fluorinated monoclinic HfO2(-111) surface at a F coverage of 18.3 nm⁻², reaction Hf(py)2* + 4 F* → Hf vacancy + HfF4(py)2(g) (py = pyridine) at a top Hf atom (originally bonded to 6 F; already out on the surface, 6.3 Å from its lattice site), in a rebuilt form of the surface, 1.31 nm² cell; ωB97M-V//r2SCAN+rVV10 (remark: not checked against measurements; crowded by its periodic images; the surface has many rebuilt forms, and lower ones may exist; the surface is metastable, as it has a lower form); E_des of the etch product: 3.92 eV
AlF3/α-AlF3(01-12) with one AlF3 unit added, reaction Al(PEt3)* + 3 F* → AlF3(PEt3)(g) at the added Al atom (originally bonded to 5 F), 1.92 nm² cell; HSE06-D3(BJ)//r2SCAN+rVV10 (remark: not checked against measurements; a state may be metastable); E_des of the etch product: 2.60 eV